DFT results

Ni2AgCuAl6 in P3m1, neutral Al vacancy (V_{Al}) (next to 1 Ag, 6 Al and 4 Ni), 40 atoms per supercell, pure elements as reference; WC (remark: doubtful: it includes the strain energy of another functional's geometry); formation energy 2.13 eV
Ta5VC3 in P3m1, neutral Ta vacancy (site 2 of 5), 36-atom cell, from the pure elements; DFT-PBEsol; formation energy 5.44 eV
AgAu3Sn in C2/c, neutral Sn vacancy (V_{Sn}), 30 atoms per supercell, pure elements as reference; DFT-r2SCAN (remark: doubtful: this method may have relaxed the cell to another structure than the given one); formation energy 0.77 eV
TiRh2Al in I4/mmm, neutral Ti-on-Al antisite defect (Ti_{Al}), 32 atoms per supercell, pure elements as reference; DFT-HSE06 (remark: doubtful: it includes the strain energy of another functional's geometry); formation energy 1.51 eV
trigonal GST427, neutral Te-on-Sb antisite defect (Te_{Sb}), 52 atoms per supercell, pure elements as reference; DFT-HSE06 (remark: doubtful: it includes the strain energy of another functional's geometry); formation energy 1.37 eV
La4Te2SeS in P2/m, neutral O in an interstitial position (O_{i}), 32 atoms per supercell, pure elements as reference; DFT-HSE06 (remark: doubtful: it includes the strain energy of another functional's geometry); formation energy -4.34 eV
Ga3P2As in P63mc, neutral As vacancy, 36-atom cell, from the pure elements; DFT-HSE06 (remark: doubtful: it includes the strain energy of another functional's geometry); formation energy 3.64 eV
VNiGa in P63/mmc, neutral vanadium-on-Ga antisite defect, 36 atoms per supercell, pure elements as reference; DFT-PBEsol (remark: doubtful); formation energy 0.77 eV
GaAl6As6Sb in Cm, neutral As-on-Al antisite (site 2 of 6), 42-atom cell, from the pure elements; DFT-r2SCAN; formation energy 2.46 eV
Sc3Cu4Sn2 in P31m, neutral Cu vacancy (6-fold site), 27-atom cell, from the pure elements; r2SCAN+SOC (remark: doubtful: it includes the strain energy of another functional's geometry); formation energy 1.49 eV
Cu6SnO8 in Fm-3m, neutral O self-interstitial (O_{i}), 30 atoms per supercell, pure elements as reference; DFT-PBEsol; formation energy 0.69 eV
Ca2Zn3Ga4Al in P-4m2, neutral Zn vacancy (5-fold site), 40-atom cell, from the pure elements; DFT-r2SCAN (remark: doubtful); formation energy 1.06 eV